DFT results

Within RPBE, interstitial F at the coincidence interface of Al3Sc(111) with N-terminated wurtzite AlN(000-1) (one solute atom per 1.16 nm², matched at 4:13 surface cells, rotated by 13.9°, AlN strained by 3.2% and 3.2%) (remark: not checked against measurements; an idealized interface, with no sites tried inside the AlN) is found to have an energy of the solute at its most stable segregation site minus that at an interstitial site in bulk Al3Sc of -2.09 eV.